Simulation summary

formula	space group	case	functional	principal ¹³C hyperfine value (smallest in size) [MHz]	principal ¹³C hyperfine value (middle in size) [MHz]	principal ¹³C hyperfine value (largest in size) [MHz]	core-polarization part of the isotropic ¹³C hyperfine coupling [MHz]
C	No. 227	Rh at a substitutional site, charge 0, spin 1/2, about C3v symmetry, nucleus: C with 4 C at 1.52 to 1.55 Å, 5.44 Å from the atom with the most spin, mean of 3 alike	DFT-HSE06	9.78	9.92	13.2	-0.86